Within DFT (PBE), a (010)-oriented surface of orthorhombic InGaAlAs3 (Imm2) (t_film = 8.2 Å) (remark: doubtful: it includes the strain energy of another functional's geometry) is found to have a specific surface energy of 0.55 J/m².